DFT results

1. Ga3AlNAs3 (Pm): DFT-r2SCAN wavenumber of the lowest-lying optical phonon at the Brillouin zone centre (negative if imaginary) 57.58 cm-1
2. RbAg2YCl6 (R-3): evGW@r2SCAN theoretical band-gap energy 6.46 eV
3. Ga6PAs5 (P3m1): GFN1-xTB (tight binding) cell volume per atom 23.8 Å³/atom
4. cuprous aluminum tetrabromide (I-4): DFT-PBEsol volumetric mass density 3.958 g/cc, average nearest-neighbor distance 2.341 Å, unit cell dimension a 5.746 Å, c 10.42 Å, average of the 2 shortest interatomic distances from the Br site 2.373 Å